Simulation summary

[MACE-MPA-0 (machine-learned potential)] CaMnSbBr in Pmm2, No. 25 (remark: not the ground state): lowest zone-centre optic mode frequency (negative when imaginary) = 40.67 cm⁻¹